Computed values

intermetallic Sc2Pt5Zn in Pbam, orthorhombic / r2SCAN meta-GGA / cell volume per atom: 16 Å3/atom
Ca2O6SbY in Pc, monoclinic / HSE06 hybrid DFT / computed Eg (direct): 5.95 eV / computed E_gap with SO coupling: 5.76 eV / computed min. direct gap (incl. SOC): 5.95 eV
K2Na2Eu4Ta2O13 in C2/c / r2SCAN meta-GGA / elastic modulus c11: 133 GPa / elastic modulus c12: 52.6 GPa / elastic modulus c13: 61.7 GPa / elastic modulus c22: 199 GPa / elastic modulus c23: 49.2 GPa / elastic modulus c33: 165 GPa
potassium lead indium chloride KPbInCl6 in P-31c, trigonal / r²SCAN+rVV10 / mean atoms-in-molecules (AIM) charge on K: 0.87 e / mean atoms-in-molecules (AIM) charge on Pb: 1.35 e / mean atoms-in-molecules (AIM) charge on In: 1.76 e / mean atoms-in-molecules (AIM) charge on Cl: -0.66 e
YAgSi in Pnma / r2SCAN meta-GGA / solar absorptance αs (opaque): 49 % / visible light transmittance of a 10 nm film: 21 % / energy width ΔE of the hyperbolic window: 0.00 eV / average interband contribution to Im(ε) in the 800–2500 nm range: 19
intermetallic Zr4Cr in I4/m, tetragonal / r2SCAN meta-GGA / ħω_p: 2.94 eV / vF,rms: 2.40 ×10⁵ m/s / λ × ρ0: 14.9 ×10⁻¹⁶ Ω m² / smallest principal plasma frequency: 2.43 eV / maximum plasma energy ħω_p: 3.76 eV / resistivity–mean free path product along the best axis: 9.24 ×10⁻¹⁶ Ω m²
intermetallic YRh2In in Fm-3m, cubic / r2SCAN meta-GGA / Fermi-level DOS projected onto Y 4d orbitals (per eV per Y atom): 0.23 / Fermi-level DOS projected onto Rh 4d orbitals (per eV per Rh atom): 0.20 / Fermi-level DOS projected onto In 5s orbitals (per eV per In atom): 0.004 / Fermi-level DOS projected onto In 5p orbitals (per eV per In atom): 0.27
ClErO4Sb2 in P4/mmm, tetragonal / r2SCAN meta-GGA / valence-band separation Ev1 − Ev2: 0.98 eV
ClK3Te in P21/m, monoclinic / r²SCAN+rVV10 shifted to the HSE06 gap / n∞: 1.79 / high-frequency dielectric constant ε∞: 3.22 / refractive index at 589 nm: 1.90 / long-wavelength refractive-index anisotropy: 0.046 / optical birefringence at 589 nm: 0.070 / direct-transition absorption onset at α = 1 × 10⁴ cm⁻¹: 2.58 eV
Sc2VAuN in P4/mmm / r2SCAN meta-GGA / 3d orbital population per Sc atom (occupied states): 1.8 / centroid of the occupied Sc 3d PDOS (EF = 0): -2.58 eV / 3d orbital population per V atom (occupied states): 3.7 / centroid of the occupied V 3d PDOS (EF = 0): -2.11 eV / 5d orbital population per Au atom (occupied states): 9.5 / centroid of the occupied Au 5d PDOS (EF = 0): -5.10 eV
potassium strontium chromium oxide KSrCrO4 in Pnma, orthorhombic / r²SCAN+U / width of the fully spin-polarized energy window below the VBM: 2.41 eV / spin splitting between the conduction band edges: 0.86 eV
yttrium scandium sulfide YSc4S5 in Immm, orthorhombic / r2SCAN meta-GGA / visible light transmittance of a 10 nm film: 77 % / energy width ΔE of the hyperbolic window: 0.00 eV / average interband contribution to Im(ε) in the 800–2500 nm range: 2.5
intermetallic Ba3Ag4Sn8 in C2/m, monoclinic / r2SCAN meta-GGA / ⟨V_Bader⟩(Ba): 28.8 Å3 / ⟨V_Bader⟩(Ag): 24.4 Å3 / ⟨V_Bader⟩(Sn): 30.2 Å3
ordered Zr2.5Ti0.5In2 in P4/mmm, tetragonal / r2SCAN meta-GGA / 5p orbital population per In atom (occupied states): 2.3 / centroid of the occupied In 5p PDOS (EF = 0): -2.78 eV
Ba2FO3V in Pmmn, orthorhombic / r²SCAN+U / electron effective mass: 3.70 m0
Ag3SiF8 in C222 / r2SCAN meta-GGA / first-neighbor distance r(Si–F): 1.68 Å / first-neighbor distance r(Ag–F): 2.16 Å
LaTiGe in I4/mmm / r2SCAN meta-GGA / cell volume per atom: 24 Å3/atom
intermetallic Rh3Zn2Ga in P-3m1, trigonal / r2SCAN meta-GGA / ρλ figure of merit along the worst transport axis: 11.8 ×10⁻¹⁶ Ω m²
F5K3NpO2 in I41/a, tetragonal / r²SCAN+U / local magnetic moment on Np: 0.80 μB / local magnetic moment on O: -0.04 μB
C6H12CaO14P2 in P-1, triclinic / r²SCAN+rVV10 / elastic modulus c11: 32.9 GPa / elastic modulus c12: 15.5 GPa / elastic modulus c13: 19.4 GPa / elastic modulus c22: 56.0 GPa / elastic modulus c23: 13.0 GPa / elastic modulus c33: 25.0 GPa
intermetallic Ca3La3Pt4 in Amm2, orthorhombic / r2SCAN meta-GGA / ρλ figure of merit along the worst transport axis: 31.0 ×10⁻¹⁶ Ω m²
CoO8P2W in P21/m, monoclinic / r²SCAN+U / K0: 59 GPa
Sr2Zn3(PO4)2(TeO3)2 in P21/c / r2SCAN meta-GGA / elastic modulus c46: -2.8 GPa
La2Co2Ni15 in R-3m / r2SCAN meta-GGA / ⟨V_Bader⟩(La): 18.9 Å3 / ⟨V_Bader⟩(Co): 11.3 Å3 / ⟨V_Bader⟩(Ni): 12.2 Å3
As5ITe7 in Cm, monoclinic / r²SCAN+rVV10 / valence-band separation Ev1 − Ev2: 0.30 eV
intermetallic RbAu2Tl2 in C2/m, monoclinic / r2SCAN meta-GGA / real part of the dielectric constant at a wavelength of 633 nm: -4.2 / imaginary part of the dielectric constant at a wavelength of 633 nm: 14
barium lanthanum germanide Ba3La2Ge4 in P21/c, monoclinic / r2SCAN meta-GGA / cell volume per atom: 32 Å3/atom
BrF2HPb in P21/m, monoclinic / r2SCAN meta-GGA / formation energy: -1.8 eV atom⁻¹
Co2GeLaP in I4mm, tetragonal / r2SCAN meta-GGA / magnitude of the Co quadrupole coupling constant: 25.8 MHz / highest ν_NQR(Co): 5.40 MHz / main component Vzz of the EFG tensor at Ge: 10.9 ×10²¹ V/m² / ηQ(Ge): 0.00 / magnitude of the Ge quadrupole coupling constant: 51.6 MHz / highest ν_NQR(Ge): 8.59 MHz
TlSrMn2Br8 in P-3 / HSE06 hybrid DFT / computed band gap in one spin channel: 5.44 eV
silver thorium bromide Ag6ThBr12 in R-3, rhombohedral / r²SCAN+rVV10 / electronic DOS at the Fermi energy: 0.29 per eV per atom
PtCu7 in Fm-3m / r2SCAN meta-GGA / K0: 178 GPa